DFT results

Ca(111) on N-ended Ta2N(11−21) (ε-Fe2N structure) / r2SCAN+rVV10 / work of separation: 1.83 J m⁻² / work of adhesion (capped at twice the metal surface energy): 1.12 J m⁻² / contact angle: 0 degrees / equilibrium interface separation deq: 1.54 angstrom
PtSb(10-10) [P6_3/mmc]/TaO2(110) [P4_2/mnm] / r2SCAN+rVV10 / work of separation: 0.66 J m⁻² / minimum atom–atom distance between film and substrate: 2.38 angstrom / contact potential Vc: 1.16 eV
Ge4As2Te7(0001) [R-3m]/PbF2(111) [Fm-3m] / r2SCAN+rVV10 / work of separation: 0.35 J m⁻² / minimum atom–atom distance between film and substrate: 3.51 angstrom / interface dipole: 0.08 eV
BeSe(100) [F-43m]/CdSnP2(100) [I-42d] / r2SCAN+rVV10 / work of separation: 0.98 J m⁻² / minimum atom–atom distance between film and substrate: 2.11 angstrom / interface dipole: 1.25 eV
TiAl3(101) [I4/mmm]/Y2SiO5(11-1) [C2/c] / r2SCAN+rVV10 (remark: this method failed a lab check: work of separation) / work of separation: 1.45 J m⁻²
LaGa2(0001) [P6/mmm]/Ti6O(0001) [P-31c] / r2SCAN+rVV10 / work of separation: 3.40 J m⁻² / minimum atom–atom distance between film and substrate: 2.61 angstrom / contact potential Vc: -0.45 eV
F-43m CdSe(110) on I-42d CdSnP2(101) / r2SCAN+rVV10 / work of separation: 0.73 J m⁻² / minimum atom–atom distance between film and substrate: 2.51 angstrom / interface dipole: 0.50 eV
YZn(100) [Pm-3m]/Ir4Si5(001) [P2_1/m] / r2SCAN+rVV10 / work of separation: 3.31 J m⁻² / minimum atom–atom distance between film and substrate: 2.72 angstrom / contact potential Vc: -1.21 eV